DFT results

MgSnS3 (space group R-3); r2SCAN+rVV10; ρ_calc 3.81 g/cc; formation energy with respect to competing phases 45 meV per atom; cohesion energy 3.85 eV atom⁻¹
TbSc4S5 (space group R-3m); r2SCAN; volume per atom 18.4 A^3/atom
YMgGa (space group P4/nmm); LDA; ΔEf -0.47 eV atom⁻¹
Li2SrGe2 (space group I4/mmm); PBEsol; ρ_calc 3.88 g/cc; DOS at EF 0.39 per eV per atom
Na6P2O5S3 (space group P1); r2SCAN+rVV10; ΔEf -1.89 eV atom⁻¹
Ti3Ta2S7 (space group P3m1); r2SCAN+D4; volume per atom 17.4 A^3/atom
CuSe2Cl (space group P21/c); r2SCAN+rVV10; ρ_calc 4.58 g/cc; formation energy with respect to competing phases -24 meV per atom; cohesion energy 3.09 eV atom⁻¹
IrAl2Ge3 (space group I4cm); PBEsol; magnetic moment per atom 0.00 μ_B/atom